First-principles data

compound	symmetry	method	result
monoclinic Sr2ZnSbP	No. 11	r2SCAN+rVV10	single-crystal elastic constant C11 58.9 GPa; single-crystal elastic constant C12 22.0 GPa; single-crystal elastic constant C13 24.0 GPa; single-crystal elastic constant C22 102 GPa; single-crystal elastic constant C23 23.0 GPa; single-crystal elastic constant C33 60.6 GPa
rhombohedral K4PtAs2	No. 166	r2SCAN+rVV10	magnetic moment per atom 0.00 μ_B/atom
trigonal Al2Am6SiS14	No. 143	r2SCAN	unsigned on-site spin magnetic moment (Am, w/ SOC) 5.66 μ_B; net spin moment μ_S from a spin-orbit calculation 35.04 μB per formula unit
LaRh2P2	P4/nmm	r2SCAN	number of 3p electrons per phosphorus atom in filled states 3.5; normalized first moment of the occupied P 3p projected density of states about E_F -4.44 eV
tetragonal SrLa4ON4	No. 87	r2SCAN	Pugh's ductility index (B/G) 1.81; speed of longitudinal sound waves 5.62 km s⁻¹; shear-wave speed c_s 3.17 km s⁻¹; mean sound speed 3.53 km s⁻¹; θ_Debye 397 K; κ_min 0.95 W/(m·K)
Fe5Al	C2/m	r2SCAN	computed band gap 0.00 eV
Y2GaAs	Cmcm	r2SCAN	mean atomic volume 24.5 Å³/atom
tetragonal CaRuPtGe2	No. 119	r2SCAN	CIELAB lightness L* 72; CIELAB a* 4; yellowness (b*) 4; C* (CIELAB color) 6
triclinic CaSn2F6	No. 2	r2SCAN+rVV10	ΔE_f -3.06 eV/atom
triclinic RbTl2TiCl6	No. 2	r2SCAN+U+rVV10	mean atomic volume 29.8 Å³/atom
hexagonal RbCe2Se3	No. 194	r2SCAN+rVV10	Ce-5d N(E_F) per eV per Ce atom 0.60; Ce-4f N(E_F) per eV per Ce atom 0.47; Se-4p N(E_F) per eV per Se atom 0.043
Sc3Bi2As	Fddd	r2SCAN+rVV10	average net Bader charge per Sc atom 1.58 e; average net Bader charge per Bi atom -1.48 e; average net Bader charge per As atom -1.80 e